DFT results

Task: estimate the HSE06 on r²SCAN geometries result for an In atom (bonded to 5 O; 3.69 Å from the defect) at interstitial H (charge -1; as H on metal; nearest metals Ga at 1.8 Å, In at 1.9 Å, In at 3.0 Å, In at 3.6 Å and In at 3.7 Å) in amorphous In-Ga oxide (In:Ga = 1:1) (remark: such values missed their lab check, which had only other elements; a learned potential made the glass; usually not the lowest form at this charge; includes a lasting rearrangement of the glass).
Answer: quadrupole coupling C_Q of ¹¹⁵In 257 MHz

Q: What does r²SCAN+rVV10//rev-vdW-DF2 give for the dissociation of adsorbed SiHCl3 into adsorbed SiCl3 and H on the F-covered, Si-terminated Mo3Si(110) surface (14.8 F nm⁻²) (cell cross-section 1.35 nm^2) (remark: the same calculation in rev-vdW-DF2 missed its lab check on clean surfaces' barriers; the surface itself rearranges; the layer rearranges into a higher form than its reference, and a lower one may exist; the layer rearranges into a lower form than its reference; the layer has a lower arrangement that the search missed; counts from the reactant's rearranged layer; the top may be too high, as its layer is in a higher form than the reactant's; may include a further rebuilding of the surface; the barrier may be too low, as DFT didn't follow the whole path)?
A: The reverse activation barrier from the separately adsorbed products is 1.43 eV.

Q: What does LAK ΔSCF on r²SCAN geometries give for the O atom (of those within 4 Å) whose 1s level changes most at an O vacancy holding two H (charge 0) in amorphous In2O3 (a-In2O3) (remark: not checked against measurements; a learned potential made the glass; some sites aren't minima in HSE06; some sites include a lasting rearrangement of the glass)?
A: The core-level O 1s binding-energy shift (relative to its element's mean in the defect-free film, mean over 7 sites) is -0.04 eV, the core-level O 1s binding-energy shift (relative to its element's mean in the defect-free film, lowest of 7 sites) is -0.34 eV, the core-level O 1s binding-energy shift (relative to its element's mean in the defect-free film, highest of 7 sites) is 0.25 eV, the scatter (1σ) of the core-level O 1s binding-energy shift (over 7 sites) is 0.22 eV, the core-level O 1s binding-energy shift (relative to its element's mean in the defect-free film, mean over the 3 sites where it's bonded to 3 In) is -0.24 eV and the core-level O 1s binding-energy shift (relative to its element's mean in the defect-free film, mean over the 4 sites where it's bonded to 4 In) is 0.12 eV.

Task: estimate the LAK on r²SCAN geometries result for a Ga atom (bonded to 4 O; 3.55 Å from the defect) at an O vacancy holding one H (charge +1; as H on metal; the missing O was bonded to 2 Ga and 1 Zn; nearest metals Ga at 1.7 Å, Zn at 2.2 Å, Ga at 2.2 Å, Zn at 2.8 Å and Ga at 3.2 Å) in a-In–Ga–Zn–O with cation ratio In:Ga:Zn = 2:3:1 (remark: such values missed their lab check; a learned potential made the glass; includes a lasting rearrangement of the glass).
Answer: quadrupole coupling C_Q of ⁷¹Ga 18.6 MHz

Q: What does r2SCAN meta-GGA give for an extra O atom in amorphous Mo36Si18N46 (in one cell, at the highest saddle of the easiest endless path, with nearby atoms Si 1.77, Mo 2.04, Mo 2.14, Mo 2.37, Mo 2.51, Mo 2.61 Å away, without zero-point energy) (remark: not checked against measurements; for H in metallic glasses such barriers are mostly above the measured ones; a learned potential made the glass)?
A: The activation energy of permeation (per atom, from triplet O2 gas) is -0.25 eV.

Task: estimate the harmonic transition-state theory on RPBE//rev-vdW-DF2 result for the NO(a) → N(a) + O(a) dissociation step on the Al-terminated Ni2Al3(10-11) facet.
Answer: log10 of the forward rate constant in s⁻¹ (200 °C) 12.8, log10 of the forward rate constant in s⁻¹ (300 °C) 12.9, log10 of the forward rate constant in s⁻¹ (400 °C) 12.9 and log10 of the backward rate constant in s⁻¹ (300 °C, per site at unit coverages) -17.2

Q: What does HSE06 on r²SCAN geometries give for an O atom (bonded to 3 In; 3.20 Å from the defect) at interstitial H (charge +1; as a hydroxyl; nearest metals Ga at 2.4 Å, In at 2.6 Å, Ga at 2.6 Å, In at 2.9 Å and In at 2.9 Å) in a-In–Ga–Zn–O with cation ratio In:Ga:Zn = 3:1:1 (remark: such values missed their lab check; a learned potential made the glass)?
A: The quadrupole coupling C_Q of ¹⁷O is 4.98 MHz.

Q: What does ωB97X-D3(BJ) give for the reactant complex (RC) of the gas-phase OAT reaction Mo(CH2CHCHCH2)2 + N2O → MoO(CH2CHCHCH2)2 + N2 (multiplicity = 3)?
A: The entropy at 298 K and 1 bar relative to the separated reactants is -159.6 J/(mol K), the Mo-N distance (additional bond between the two reactants) is 2.29 Å, the Mo-N Mayer bond order (additional bond between the two reactants) is 0.42, the total Hirshfeld charge on the first reactant's atoms is 0.33 e and the net spin population on the first reactant's atoms is 1.06.

Task: estimate the DFT (PBEsol) result for RhAl (CsCl prototype), Σ3 (111)[1-10] symmetric tilt grain boundary, Cl on Rh site (solute concentration at the boundary of 1 atom/0.61 nm²) (remark: not checked against measurements).
Answer: segregation energy from a substitutional site in bulk RhAl (negative if bound) (most stable site) -1.78 eV

Task: estimate the RPBE on r²SCAN geometries result for dissolved Li in W in Pm-3n (remark: the same calculation in r2SCAN missed its lab check).
Answer: equilibrium activation energy of diffusion as an interstitial, from its most stable site 3.57 eV

Task: estimate the r²SCAN+rVV10 result for initially bare ZrN(100), after replacing 4.8 N per nm² by O (0.84 nm² cell).
Answer: mean Bader charge (added O bonded to 5 Zr) -1.53 e and mean O-Zr bond length (added O bonded to 5 Zr) 2.362 Å

Q: What does ωB97M-V/SMD//B3LYP-D4 with 12 explicit outer waters give for H⁺ release from [Zr(C2O4)(H2O)6]²⁺ yielding [Zr(C2O4)(OH)(H2O)4]⁺ + H2O in water (ligand, in any protonation state: oxalate) (remark: this method missed its lab check; the method's mean absolute error on like measurements is 1.6 log units)?
A: The pKa at 25 °C is -0.4 and the standard Gibbs energy of reaction at 25 °C is -2.2 kJ/mol.